Calculated properties

vdW-DF-cx run on B19 PdTi (Pmma) finished: mean density of states in a window of roughly ±0.2 eV centred on EF = 1.184 states/eV per atom, ⟨vF⟩ = 2.937 10⁵ m/s
DFT-r2SCAN run on WPdNi6 (P4/mmm) finished: mean density of states in a window of roughly ±0.2 eV centred on EF = 0.768 states/eV per atom
DFT-PBEsol run on tetragonal AuRuTi4 (P4/mmm) finished: mean density of states in a window of roughly ±0.2 eV centred on EF = 0.637 states/eV per atom
DFT (LDA) run on cubic Co (Pm-3n) finished: mean density of states in a window of roughly ±0.2 eV centred on EF = 1.240 states/eV per atom, spin polarisation near the Fermi level = -69.19 %, largest atomic spin magnetic moment = 1.601 μB; vs lab value: Co (P63/mmc): ordered moment = 1.72 μB (for Co, 0 K, neutron diffraction)